First-principles data

Q: What does r2SCAN+rVV10+SOC give for interstitial S inside the layer in free-standing monolayer WS2 (2H) under 2% biaxial compression (remark: the same atoms are lower as another defect; such values missed their lab check)?
A: The ε(+2/+1) − Ev is -0.65 eV, the Ec − ε(+2/+1) is 2.41 eV, the ε(+2/+1) − E_vac is -6.30 eV, the ε(+1/0) − Ev is 0.20 eV, the Ec − ε(+1/0) is 1.56 eV and the ε(+1/0) − E_vac is -5.45 eV.

Task: estimate the r2SCAN with HSE06 band edges result for W_Cd in hawleyite (CdS) (remark: spin-orbit coupling matters here, and is left out; less sure for a partly filled d or f shell; an unsure finite-size correction; a charge may not be stable).
Answer: ε(+3/+2) − Ev 0.34 eV and Ec − ε(+3/+2) 1.76 eV

Task: estimate the r²SCAN result for the (B_C–B_C) defect complex in 3C-SiC (minimum-energy configuration at every charge state) (remark: not checked against measurements).
Answer: ε(0/-1) − Ev 0.80 eV, dε(0/-1)/dP, referenced to the VBM 6 meV/GPa and d(EC − ET)/dp, 0/-1 level -9 meV/GPa

Task: estimate the rev-vdW-DF2 result for CN on Te's site in free-standing monolayer 2H-MoTe2 (remark: such values missed their lab check).
Answer: ε(-1/-2) − Ev 1.72 eV, Ec − ε(-1/-2) -0.61 eV and ε(-1/-2) − E_vac -3.36 eV

Q: What does PBEsol on r2SCAN geometries give for an additional thallium atom in the amorphous InGaZnO₄ matrix (mean of per-cell minimum-energy sites) (remark: not checked against measurements; a learned potential made the glass; charge or spin leaves the guest in some cells; this method may prefer other sites; a charge between them is left out, as it didn't stay on the guest)?
A: The ε(+3/+1) − Ev is 0.26 eV.

Q: What does DD-RSH-CAM give for Tiᵢ in diamond (C) (remark: a lower state may be missing; not converged with the cell's size; less sure for a partly filled d or f shell; a charge may not be stable; this method missed its lab check)?
A: The ε(0/-1) − Ev is 4.15 eV, the Ec − ε(0/-1) is 1.41 eV, the ε(-1/-2) − Ev is 4.37 eV and the Ec − ε(-1/-2) is 1.19 eV.

Task: estimate the DD-r2SCAN result for the (Fᵢ–Hᵢ) defect complex in monoclinic HfO₂ [P2₁/c] (total spin moment of 1 μB in the -1 charge state and 0 μB in the -2 charge state, with a metastable structure in the -2 charge state) (remark: one charge is never the lowest (negative U); the pair isn't bound at some charges).
Answer: ε(-1/-2) − Ev 6.36 eV and Ec − ε(-1/-2) 0.22 eV

Task: estimate the dielectric-dependent range-separated hybrid r2SCAN result for Sn-site Al in free-standing 1T-SnSe₂ single layer (remark: one charge is never the lowest in HSE06 (negative U); such values missed their lab check).
Answer: ε(+1/0) − Ev 1.30 eV, Ec − ε(+1/0) 1.07 eV, ε(+1/0) − E_vac -5.75 eV, ε(0/-1) − Ev 0.79 eV, Ec − ε(0/-1) 1.58 eV and ε(0/-1) − E_vac -6.26 eV